DFT results

formula; space group; functional; remark; result
palladium platinum selenide (PdPtSe2); Pmmm, #47; LAK; -; D(E) averaged from about 0.2 eV below to about 0.2 eV above EF 0.096 states/eV per atom
Ca4AuGa; P4/mmm; DFT-PBEsol; -; ρλ along the c-axis 20.94 10⁻¹⁶ Ω m²
Hf-Cu-Al compound HfCuAl; P4/nmm, #129; DFT (r2SCAN); -; "ρ_calc 9.001 g/cc; average nearest-neighbor distance 2.590 angstrom; unit-cell edge length a 3.901 angstrom; lattice parameter c 6.521 angstrom; average distance from the Al site to its 9 nearest neighbors 2.673 angstrom"
Mn3Ir; Pm-3n; hybrid DFT (HSE06); not the ground state; wavenumber of the lowest-lying optical phonon at the Brillouin zone centre (negative if imaginary) 58.53 cm^-1
Ca-La-Cu compound CaLaCu; Cmcm, #63; hybrid DFT (HSE06); -; wavenumber of the lowest-lying optical phonon at the Brillouin zone centre (negative if imaginary) 46.82 cm^-1
lithium bismuth antimonide (Li12Bi3Sb); Pm-3m, #221; DFT (r2SCAN); -; E_form -0.67 eV/atom
strontium cobalt oxide (Sr3Co2O6); I4/mmm, #139; r2SCAN+rVV10; -; "D(E) averaged from about 0.4 eV below to about 0.4 eV above EF 0.513 states/eV per atom; electron spin polarization in an energy window around EF -69.95 %; largest atomic spin magnetic moment 2.450 μB"
Ag2ZnSnS3Se; P1, #1; hybrid DFT (HSE06); -; calculated minimum direct band gap 1.523 eV
Zr-Pd-In compound ZrPd2In; P63/mmc, #194; optB86b-vdW; -; volume per atom 18.5 Å3/atom
RuRh2Pt; I4/mmm; DFT (r2SCAN); -; volume per atom 14.0 Å3/atom
Ir-Pd compound IrPd3; Pm-3m, #221; SevenNet-0 (machine-learned potential); -; E_form 0.15 eV/atom
Nb3V3AlSn; R3; optB86b-vdW; -; E_form -0.11 eV/atom